Calculated properties

Calculations on the Zn₀.₈₇₅Hg₀.₁₂₅Se–GaSb₀.₃₁₂₅As₀.₆₈₇₅ heterointerface grown on GaAs(110) with HSE06+SOC yield an Ev(Hg₀.₁₂₅Zn₀.₈₇₅Se) - Ev(GaAs₀.₆₈₇₅Sb₀.₃₁₂₅) of -1.178 eV, a theoretical bandgap of Zn0.875Hg0.125Se of 1.851 eV and a theoretical bandgap of GaSb0.3125As0.6875 of 0.940 eV.
Calculations on the BaTi₀.₂₅Hf₀.₇₅O₃–Ag₀.₅K₀.₅TaO₃ heterointerface grown on NdScO₃(001) with a dielectric-dependent hybrid+SOC yield an Ev(BaHf₀.₇₅Ti₀.₂₅O₃) - Ev(K₀.₅Ag₀.₅TaO₃) of -0.444 eV, a theoretical bandgap of BaTi0.25Hf0.75O3 of 4.545 eV and a theoretical bandgap of Ag0.5K0.5TaO3 of 3.565 eV.
With a dielectric-dependent hybrid+SOC, we obtain for the KSb0.75Ta0.25O3–LaIn0.75Al0.25O3 heterointerface grown on LaIn0.75Al0.25O3(001) an Ev(KTa₀.₂₅Sb₀.₇₅O₃) - Ev(LaAl₀.₂₅In₀.₇₅O₃) of -0.495 eV, a theoretical bandgap of KSb0.75Ta0.25O3 of 2.585 eV and a theoretical bandgap of LaIn0.75Al0.25O3 of 5.284 eV.
Calculations on BaZr0.5Ti0.5O3/KNbO3 on BaZr0.5Ti0.5O3(001) with a dielectric-dependent hybrid+SOC yield an Ev(BaZr₀.₅Ti₀.₅O₃) - Ev(KNbO₃) of -0.334 eV, a theoretical bandgap of BaZr₀.₅Ti₀.₅O₃ of 4.082 eV and a theoretical bandgap of KNbO₃ of 2.696 eV.
With HSE06+SOC, we obtain for the ZnO–Mg₀.₂₅Cd₀.₀₆₂₅Zn₀.₆₈₇₅O heterointerface grown on GaN(0001) (remark: this method failed a lab check: barrier for holes) an Ev(ZnO) - Ev(Mg₀.₂₅Cd₀.₀₆₂₅Zn₀.₆₈₇₅O) of 0.249 eV.
With a dielectric-dependent hybrid+SOC, we obtain for KTaO3/LaAl0.75Lu0.25O3 on LaAl0.75Lu0.25O3(001) an Ev(KTaO₃) - Ev(LaAl₀.₇₅Lu₀.₂₅O₃) of -0.511 eV, a theoretical bandgap of KTaO₃ of 3.865 eV and a theoretical bandgap of LaAl₀.₇₅Lu₀.₂₅O₃ of 5.942 eV.
With HSE06+SOC, we obtain for the GaAs–In₀.₁₈₇₅Ga₀.₈₁₂₅As₀.₃₁₂₅P₀.₃₇₅Sb₀.₃₁₂₅ heterointerface grown on GaAs(001) an Ev(GaAs) - Ev(In₀.₁₈₇₅Ga₀.₈₁₂₅As₀.₃₁₂₅P₀.₃₇₅Sb₀.₃₁₂₅) of -0.333 eV and a theoretical bandgap of GaAs of 1.304 eV.
Calculations on the CaGe₀.₂₅Hf₀.₇₅O₃–Pb₀.₅Sr₀.₅TiO₃ heterointerface grown on GdScO₃(001) with a dielectric-dependent hybrid+SOC yield an Ev(CaHf₀.₇₅Ge₀.₂₅O₃) - Ev(Sr₀.₅Pb₀.₅TiO₃) of -1.430 eV, a theoretical bandgap of CaGe0.25Hf0.75O3 of 6.420 eV and a theoretical bandgap of Pb0.5Sr0.5TiO3 of 2.601 eV.
Calculations on the PbSn₀.₅Zr₀.₅O₃–Ca₀.₅Pb₀.₅Zr₀.₅Hf₀.₅O₃ heterointerface grown on Ba₀.₅Ca₀.₅Zr₀.₇₅Ti₀.₂₅O₃(001) with a dielectric-dependent hybrid+SOC yield an Ev(PbZr₀.₅Sn₀.₅O₃) - Ev(Ca₀.₅Pb₀.₅Zr₀.₅Hf₀.₅O₃) of -0.453 eV, a theoretical bandgap of PbSn0.5Zr0.5O3 of 3.201 eV and a theoretical bandgap of Ca₀.₅Pb₀.₅Zr₀.₅Hf₀.₅O₃ of 4.482 eV.
With HSE06+SOC, we obtain for Al0.8125Ga0.1875N/Al0.1875Ga0.8125N on AlN(0001) (remark: this method failed a lab check: barrier for holes) an Ev(Al₀.₈₁₂₅Ga₀.₁₈₇₅N) - Ev(Al₀.₁₈₇₅Ga₀.₈₁₂₅N) of -0.646 eV.
With a dielectric-dependent hybrid+SOC, we obtain for the β-AlGa0.75In0.25O3–β-Ga0.75Al1.25O3 heterointerface grown on β-AlGa0.75In0.25O3(2̄01) (remark: this method failed a lab check: barrier for holes) an Ev(β-AlGa0.75In0.25O3) - Ev(β-Ga0.75Al1.25O3) of 0.259 eV.
Calculations on the Ca₀.₅Ba₀.₅ZrO₃–SrTi₀.₇₅Zr₀.₂₅O₃ heterointerface grown on NdScO₃(001) with a dielectric-dependent hybrid+SOC yield an Ev(Ba₀.₅Ca₀.₅ZrO₃) - Ev(SrZr₀.₂₅Ti₀.₇₅O₃) of -0.597 eV, a theoretical bandgap of Ca0.5Ba0.5ZrO3 of 5.509 eV and a theoretical bandgap of SrTi0.75Zr0.25O3 of 3.669 eV.
Calculations on K0.5Ag0.5NbO3/KNbO3 on KNbO3(001) with a dielectric-dependent hybrid+SOC yield an Ev(K₀.₅Ag₀.₅NbO₃) - Ev(KNbO₃) of 0.259 eV, a theoretical bandgap of K₀.₅Ag₀.₅NbO₃ of 2.712 eV and a theoretical bandgap of KNbO₃ of 2.889 eV.
Calculations on SrZrO3/LaAl0.5Lu0.5O3 on LaAl0.5Lu0.5O3(001) with a dielectric-dependent hybrid+SOC yield an Ev(SrZrO₃) - Ev(LaAl₀.₅Lu₀.₅O₃) of -0.621 eV, a theoretical bandgap of SrZrO₃ of 5.894 eV and a theoretical bandgap of LaAl₀.₅Lu₀.₅O₃ of 6.499 eV.
Calculations on PbTiO3/AgTaO3 on AgTaO3(001) with a dielectric-dependent hybrid+SOC yield an Ev(PbTiO₃) - Ev(AgTaO₃) of 0.545 eV, a theoretical bandgap of PbTiO₃ of 2.461 eV and a theoretical bandgap of AgTaO₃ of 3.324 eV.
Calculations on the LaInO₃–BiScO₃ heterointerface grown on BiScO₃(001) with a dielectric-dependent hybrid+SOC yield an Ev(LaInO₃) - Ev(BiScO₃) of -0.617 eV, a theoretical bandgap of LaInO₃ of 4.906 eV and a theoretical bandgap of BiScO₃ of 3.488 eV.